Crystal & Symmetry & System & Functional & Remark & Result & observed \\
\hline
calcite-type GaBO3 & R-3c & +2% biaxial strain in the (10-10) plane & LDA & doubtful & harmonic average of the effective mass of holes over crystal directions 1.611 mₑ & - \\
CsCl-type AgMg & - & same cell size and shape as AgCd & PBEsol+D3(BJ) & - & elastic stiffness c44 59.33 GPa & unstrained AgMg (beta', Pm-3m): C44 = 47.55 GPa (single crystal, 300 K) \\
Ag$_{2}$TaNbO$_{6}$ (silver tantalum niobium oxide) & R$\bar{3}$ & - & PBEsol & - & volume per atom 12 Å^3/atom & - \\
Sc$_{2}$GaAlO$_{6}$ (scandium gallium aluminum oxide) & Cm & - & SevenNet-l3i5+D3(BJ) (machine-learned potential) & - & lowest optical-branch frequency at the BZ center (negative for an imaginary mode) 67.72 1/cm & - \\